{"compound": "CoPd", "space_group": "P3m1", "system": "+2.4% uniaxial strain along [0001], other dimensions held", "method": "EAM (force field)", "strain-induced change in total energy [meV per atom]": 5.929, "stress along the uniaxial loading direction (positive for tension) [GPa]": 5.874}